DFT results

the reaction TiBr2* → TiBr* + Br* on Al-terminated Al3Ti(110) / rev-vdW-DF2 (remark: the program warned about an electronic state) / breaking Ti-Br bond distance at the TS: 3.49 Å / ν‡ (magnitude of the imaginary frequency, fixed slab): 22 cm⁻¹ / net Bader charge on the adsorbate in the activated complex: -0.33 e / zero-point vibrational energy correction to the forward reaction barrier: -0.01 eV
α-Si3N4 in P31c, interstitial Ar / DD-RSH-CAM / nearest-neighbour Ar–N distance, charge state 0: 2.55 Å / nearest-neighbour Ar–N distance, charge state -2: 2.57 Å
clean NiSi(010) surface (indexed in Pnma with b as the shortest axis), surface Ni atom (bonded to 4 Si, and to N of the adsorbate; 0.1 Å above the adsorbate-free surface's top heavy atom) beside intact adsorbed N2O, coverage 0.89 per nm² / PBEsol ΔSCF on r2SCAN+rVV10 geometries (remark: its lab check passed, but had no case like this; the thin slab distorts; the surface is metastable, as it has a lower form; at best metastable, as a reacted form is lower; a bond of the surface opens) / Ni 2p3/2 core-level shift with respect to the substrate line: -0.74 eV
gas-phase ion-pair formation e⁻ + SiH3(dmp) → SiH3⁻ + dmp⁺ (rearranged) + e⁻, dmp: 3-dimethylaminopropyl / B2GP-PLYP-D3(BJ)//ωB97X-D3(BJ) (remark: not checked against measurements) / thermochemical onset at 0 K: 7.26 eV
(La, Al) co-substituted perovskite SrTiO$_{3}$ (1 La on Sr sites and 1 Al on Ti sites per 4 formula units), lowest arrangement found, (001) film clamped to the lattice of SrRuO3, space group P1, pseudocubic axes a ≤ b, single domain at 0 K and fixed strain / r2SCAN+rVV10 with PBEsol's Born charges and ε∞ (remark: this method missed its lab check; for one orientation of the dopants; the cell is polar, so this may be a frozen ferroelectric's response; omits the quantum motion that keeps real SrTiO3 non-polar) / secant permittivity along the film normal between ±1 MV/cm: 56.3 / induced out-of-plane polarisation at a field of 1 MV/cm, in the stiffer sense: 4.87 μC/cm2 / electrostatic energy density stored at 1 MV/cm in the dielectrically stiffer direction along the film normal: 2.41 J/cm³
Gd-doped tetragonal (P42/nmc) Hf$_{0.5}$Zr$_{0.5}$O$_{2}$ with Gd on 6.25% of cation sites and compensating vacancies on 1.56% of O sites, clamped to the polar phase's (111) plane at +3% biaxial strain, in its own lowest orientation, one quasi-random Hf15Zr15Gd2O63 cell / r2SCAN+rVV10 (remark: the tetragonal cell is distorted, and is tetragonal only on average) / mean Z* of Gd: 4.02 e / mean Z* of Hf: 5.20 e / mean Z* of Zr: 5.30 e / mean Z* of O: -2.63 e
reaction Ru(CH2CHCHCH2)(PhEt)* → Ru(cyclo[C(CHCH3)CHCHCHCHCH])(CH2CHCHCH2)* + H* on Ru(10-11), PhEt: ethylbenzene / harmonic transition-state theory on r2SCAN+rVV10//rev-vdW-DF2 (remark: the same calculation in rev-vdW-DF2 missed its lab check on barriers; a bond is so stretched that an adsorbate may be little more than its pieces; the barrier may be far too high, as the path may not begin at the reactant's lowest pose) / common logarithm of the rate constant of the back reaction in s⁻¹ per site, at 300 °C and unit coverages: -0.1
silver in Fm$\bar{3}$m, no. 225, Ir substitutional / LAK + defect scattering theory (remark: spin-orbit coupling would change it) / dilute-limit defect resistivity per at.%: 3.86 μΩ cm per at.%
c-boron nitride, O dopant on a N site next to interstitial H, charge 0 / DFT (r2SCAN) (remark: such values missed their lab check, which had only other elements) / initial-state B 1s BE shift vs. pristine bulk (one atom, 0.6 Å from defect center): -1.18 eV / initial-state B 1s core-level binding energy shift relative to the pristine crystal, averaged over 3 atoms at 2.6 Å from the defect center (lower value of 2 inequivalent site types at that distance): 0.21 eV / average initial-state B 1s core-level shift (CLS, binding-energy scale) from pristine bulk for 3 atoms in the shell 2.6 Å from the defect center, higher in value of the shell's 2 environments: 0.73 eV
monoclinic ZrO2 in P21/c, Rh on Zr's site, net spin 3 μB at charge +2 and 2 μB at charge +1 / HSE06 + one-dimensional multiphonon theory (remark: the same atoms are lower as another defect; the host also self-traps holes; other routes probably dominate; such values missed their lab check badly, and real capture can be far faster) / direct non-radiative multiphonon capture cross-section for holes at 300 K, defect initially in charge state +1: 5.1e-21 cm² / direct non-radiative multiphonon capture cross-section for holes at 150 K, defect initially in charge state +1: 3.6e-22 cm² / direct non-radiative multiphonon capture cross-section for holes at 450 K, defect initially in charge state +1: 1.9e-20 cm² / C$_{p}$ (300 K, direct multiphonon capture, defect charge q = +1 before capture): 3.3e-14 cm³/s / E$_{a}$(σ$_{p}$) near 300 K, q = +1 before capture: 0.09 eV
cleavage of the Y–O bond by HF in water for the YCl$_{2}$(H$_{2}$O)-OY(OH)$_{2}$(H$_{2}$O) cluster model of Y$_{2}$O$_{3}$, 3 further explicit waters, etchant at 1 mol/L, an alternative to the lowest path found, a path on which the metal first binds the new group / ωB97M-V/C-PCM//B3LYP-D4 (remark: this method missed its lab check; the metal has fewer neighbors than in many solids, so may react far more easily than its film; the metal may hold too few waters; ωB97M-V's barriers on metals are below measured ones; forms with a further bridge, which can be much lower, were left out) / Gibbs free energy of activation ΔG‡ at 25 °C for the greatest climb from the reactants or any previously reached minimum: 69.7 kJ mol⁻¹
gaseous SiCl4(PMe3)⁺, doublet, in loosely held pieces, cation of: tetrachloro(trimethylphosphine)silicon / ωB97X-D3(BJ) / Hirshfeld atomic charge of Si: 0.35 e / least positive Hirshfeld partial charge among the chlorine atoms: -0.05 e / maximum Cl partial atomic charge (Hirshfeld): -0.02 e / net Hirshfeld spin population at the Si site: 0.02 / minimum Cl atomic spin population (Hirshfeld): 0.00 / maximum Hirshfeld atomic spin population for Cl: 0.03